DFT results

RPBE on rescaled rev-vdW-DF2 geometries gives one substitutional In at a first-layer Ti site on Si/Ti-terminated TiSi2(131) (C54 structure) (axes a < b < c) (remark: the same calculation in rev-vdW-DF2 missed its lab check on pure metals) an In-on-Ti defect formation energy E_f (chemical potentials: gas-phase InH3 − 3/2 H2 for In, elemental solid for Ti) of -0.63 eV and an E_seg (vs. equivalent site 4.6 Å deep, negative when this site is preferred) of -2.66 eV.